First-principles data

the reaction Mo(CH2CHCH2)Cp(CO)2* → Mo(CH2CHCH2)(CO)2* + (Cp)* on Mo(110) precovered with 11.4 H per nm², 1.75 nm² cell / rev-vdW-DF2 (remark: this method missed its lab check on clean surfaces' barriers; an adsorbed state may be short-lived; a lower path may have been missed; only an estimate, as no saddle converged; DFT didn't follow the whole path) / ETS − EIS, with the adsorbed reactant as initial state: 3.55 eV